First-principles data

At the DD-r2SCAN level, the Ga_Ge–V_Ge pair in diamond-cubic germanium (ground-state configuration in each charge state) (remark: the spin is unsure) shows a charge-state transition level (1−/2−) referenced to the VBM of 0.40 eV, a pressure coefficient of the (-1/-2) charge transition level with respect to the valence band edge of -5 meV/GPa and a pressure coefficient of the (-1/-2) transition level relative to the conduction band, as depth below the CBM of 53 meV/GPa.
According to DD-r2SCAN, Co_Ti in rutile titanium dioxide (net magnetization 1 μB (q = 0), 2 μB (q = -1), metastable geometry for q = -1) (remark: the same atoms are lower as another defect; a lower electronic state was found; depends on the cell's size) has a charge-state transition level (0/1−) referenced to the VBM of 0.87 eV and a charge-state transition level (0/1−) under the CBM of 2.61 eV.
At the DD-r2SCAN level, the B_Mg–Li_Mg pair in magnesium oxide (MgO) (Fm-3m, No. 225) (ground-state configuration in each charge state) (remark: not checked against measurements) shows a charge-state transition level (1+/0) referenced to the VBM of 1.34 eV, a pressure coefficient of the (+1/0) charge transition level with respect to the valence band edge of -9 meV/GPa and a pressure coefficient of the (+1/0) transition level relative to the conduction band, as depth below the CBM of 74 meV/GPa.
At the DD-RSH-CAM level, Ni_Zn in ordered inverse spinel zinc orthostannate (P4122, No. 91) (substitutional site 4a, coordination number 6 with O ligands, mean bond length at the site 2.13 Å) (remark: less sure for a partly filled d or f shell; the host's gap may be too wide; this method missed its lab check) shows a charge-state transition level (2+/1+) referenced to the VBM of 0.58 eV, a charge-state transition level (2+/1+) under the CBM of 4.20 eV, a charge-state transition level (1+/0) referenced to the VBM of 1.58 eV and a charge-state transition level (1+/0) under the CBM of 3.20 eV.
According to DD-RSH-CAM, Ir on Zn's site in zinc-blende ZnS (F-43m) (remark: spin-orbit coupling matters here, and is left out; less sure for a partly filled d or f shell) has a charge-state transition level (2+/1+) referenced to the VBM of 0.58 eV, a charge-state transition level (2+/1+) under the CBM of 3.51 eV, a charge-state transition level (1+/0) referenced to the VBM of 1.18 eV, a charge-state transition level (1+/0) under the CBM of 2.92 eV, a charge-state transition level (0/1−) referenced to the VBM of 3.09 eV and a charge-state transition level (0/1−) under the CBM of 1.01 eV.
According to DD-r2SCAN, Ag on Si's site next to interstitial H in diamond cubic Si (Fd-3m) (in its lowest form at each charge) (remark: the spin is unsure) has a charge-state transition level (1+/0) referenced to the VBM of 0.20 eV, a pressure coefficient of the (+1/0) charge transition level with respect to the valence band edge of 28 meV/GPa and a pressure coefficient of the (+1/0) transition level relative to the conduction band, as depth below the CBM of -45 meV/GPa.
According to DD-PBE0 on r2SCAN geometries, densified a-SiO2 with one extra Ni atom (most stable site in each amorphous cell, cell-averaged) (remark: not checked against measurements; the glass is a bond-switching model) has a charge-state transition level (2+/1+) referenced to the VBM of 4.75 eV.
According to r2SCAN+rVV10 on r2SCAN geometries, an extra Co atom in amorphous GeSe (mean over cells' lowest sites) (remark: not checked against measurements; a learned potential made the glass; charge or spin leaves the guest in some cells) has a charge-state transition level (2+/1+) referenced to the VBM of 0.17 eV.
At the DD-RSH-CAM level, P_Al in AlGa7As8 (F-43m, No. 216) (ordered alloy) (remark: spin-orbit coupling matters here, and is left out) shows a charge-state transition level (2+/1+) referenced to the VBM of 0.74 eV, a charge-state transition level (2+/1+) under the CBM of 0.97 eV, a charge-state transition level (1+/0) referenced to the VBM of 1.07 eV and a charge-state transition level (1+/0) under the CBM of 0.64 eV.
At the HSE06 level, Ir_Cd in wurtzite cadmium sulfide (remark: spin-orbit coupling matters here, and is left out; less sure for a partly filled d or f shell) shows a charge-state transition level (2+/1+) referenced to the VBM of 0.42 eV, a charge-state transition level (2+/1+) under the CBM of 1.81 eV, a charge-state transition level (1+/0) referenced to the VBM of 0.97 eV and a charge-state transition level (1+/0) under the CBM of 1.25 eV.
At the HSE06 level, Mn on Ti's site in rhombohedral BaTiO3 (R3m) (remark: less sure for a partly filled d or f shell; the carriers may be the host's own; a charge may not be stable; the host's gap is unsure; this method missed its lab check) shows a charge-state transition level (2−/3−) referenced to the VBM of 3.54 eV and a charge-state transition level (2−/3−) under the CBM of 0.62 eV.
According to DD-RSH-CAM, C_Zn in ZnMgSe2 (P-4m2, No. 115) (ordered alloy) has a charge-state transition level (1−/2−) referenced to the VBM of 3.43 eV and a charge-state transition level (1−/2−) under the CBM of 0.32 eV.
At the HSE06 level, a substitutional Bi impurity at the Al site in In₃AlAs₄ (P4̄3m) (an ordered alloy) (remark: spin-orbit coupling matters here, and is left out; a charge may not be stable) shows a charge-state transition level (2+/1+) referenced to the VBM of 0.25 eV and a charge-state transition level (2+/1+) under the CBM of 0.78 eV.
According to r2SCAN with HSE06 band edges, Pd_i in Al7BN8 (Cm, No. 8) (ordered alloy) (remark: a lower state may be missing; less sure for a partly filled d or f shell; a charge may not be stable; an unsure finite-size correction; the host's gap may be too narrow) has a charge-state transition level (4+/2+) referenced to the VBM of 0.28 eV and a charge-state transition level (4+/2+) under the CBM of 4.81 eV.
According to DD-RSH-CAM, an Ag-on-Dy substitution in cubic dysprosium sesquioxide (on the 8a site with 6 O neighbours at a mean 2.28 Å) (remark: less sure for a partly filled d or f shell; the host's gap may be too wide) has a charge-state transition level (0/1−) referenced to the VBM of 2.55 eV, a charge-state transition level (0/1−) under the CBM of 4.18 eV, a charge-state transition level (1−/2−) referenced to the VBM of 3.29 eV and a charge-state transition level (1−/2−) under the CBM of 3.43 eV.
At the r²SCAN level, a Cu-on-B substitution in zinc-blende boron monoarsenide (in its lowest form at each charge) (remark: not checked against measurements) shows a charge-state transition level (1−/2−) referenced to the VBM of 0.81 eV, a pressure coefficient of the (-1/-2) charge transition level with respect to the valence band edge of 0 meV/GPa and a pressure coefficient of the (-1/-2) transition level relative to the conduction band, as depth below the CBM of -7 meV/GPa.
According to HSE06, the Mg_Zr–N_O pair in monoclinic zirconia (P21/c, No. 14) (ground-state configuration in each charge state) (remark: its two charges lie on unlike sites or axes; not checked against measurements) has a charge-state transition level (1+/0) referenced to the VBM of 2.39 eV, a pressure coefficient of the (+1/0) charge transition level with respect to the valence band edge of -16 meV/GPa and a pressure coefficient of the (+1/0) transition level relative to the conduction band, as depth below the CBM of 12 meV/GPa.
At the r²SCAN level, Cl on C's site next to interstitial H in 4H-SiC (P63mc) (on the hexagonal site of C, net spin 1 μB at charge +1 and 0 μB at charge 0, in a metastable form at charge +1) (remark: depends on the cell's size; this method missed its lab check) shows a charge-state transition level (1+/0) referenced to the VBM of 2.12 eV and a charge-state transition level (1+/0) under the CBM of 0.49 eV.
According to DD-r2SCAN, Al on Sc's site next to Zr on Sc's site in cubic Sc2O3 (Ia-3) (in its lowest form at each charge) (remark: its two charges lie on unlike sites or axes; not checked against measurements) has a charge-state transition level (1+/0) referenced to the VBM of 5.66 eV, a pressure coefficient of the (+1/0) charge transition level with respect to the valence band edge of 9 meV/GPa and a pressure coefficient of the (+1/0) transition level relative to the conduction band, as depth below the CBM of -1 meV/GPa.
According to r2SCAN with HSE06 band edges, interstitial Pd in HfZrO4 (P21) (an ordered alloy) (remark: a lower state may be missing; less sure for a partly filled d or f shell; the host's gap may be too narrow) has a charge-state transition level (2+/1+) referenced to the VBM of 2.53 eV, a charge-state transition level (2+/1+) under the CBM of 3.18 eV, a charge-state transition level (1+/0) referenced to the VBM of 2.78 eV, a charge-state transition level (1+/0) under the CBM of 2.93 eV, a charge-state transition level (0/2−) referenced to the VBM of 4.37 eV and a charge-state transition level (0/2−) under the CBM of 1.34 eV.
At the G₀W₀@r2SCAN + r2SCAN relaxation energies level, Hf_Al in AlGa3P4 (P-43m, No. 215) (ordered alloy) (remark: spin-orbit coupling matters here, and is left out; less sure for a partly filled d or f shell; not converged with the cell's size; not checked against measurements) shows a charge-state transition level (1+/0) referenced to the VBM of 1.89 eV.
At the DD-r2SCAN level, the C_N–Y_Al pair in wurtzite aluminum nitride (P63mc, No. 186) (ground-state configuration in each charge state) (remark: the pair may not be bound; not checked against measurements) shows a charge-state transition level (0/1−) referenced to the VBM of 3.08 eV, a pressure coefficient of the (0/-1) charge transition level with respect to the valence band edge of 5 meV/GPa and a pressure coefficient of the (0/-1) transition level relative to the conduction band, as depth below the CBM of 39 meV/GPa.
According to HSE06, the Mg_Si–Li_i pair in quartz (silica) (P3221, No. 154) (total spin moment of 2 μB in the +1 charge state and 1 μB in the 0 charge state) (remark: the spin is unsure) has a charge-state transition level (1+/0) referenced to the VBM of 1.15 eV and a charge-state transition level (1+/0) under the CBM of 6.67 eV.
At the HISS level, P_In in zinc blende indium phosphide (total spin moment of 0 μB in the +2 charge state and 1 μB in the +1 charge state) (remark: this method missed its lab check) shows a charge-state transition level (2+/1+) referenced to the VBM of 1.16 eV and a charge-state transition level (2+/1+) under the CBM of 0.57 eV.